Calculated properties

crystal & symmetry & case & functional & result \\
\hline
Pd-Ni compound PdNi & #166 & (11-20) surface, 8.0 Å film & DFT-PBEsol & work function 4.77 eV \\
In$_{2}$AlGaO$_{6}$ (indium aluminum gallium oxide) & #8 & - & HSE06@PBE & calculated widest gap near the Fermi level 3.732 eV; calculated gap between filled and empty levels 3.732 eV \\
T2-V$_{5}$B$_{2}$Si & - & Cl incorporated on the B sublattice, 25% Cl & DFT-PBEsol & density of states within about 0.4 eV of the Fermi level 0.516 states/eV per atom \\
molybdenum sulfoselenide & #6 & - & PBE+D3(BJ) & volume 18.4 Å³ per atom \\